Calculated properties

r2SCAN gives a Cl substitutional on S (site 4 of 7) in ordered Hg₀.₁₂₅Zn₀.₈₇₅S₀.₈₇₅Te₀.₁₂₅ (Pm) (Cl doping level: 14.3%) an average distance from the impurity site to the 4 nearest atoms of 2.829 angstrom and a lattice volume change on a per-atom basis of 8.142 %.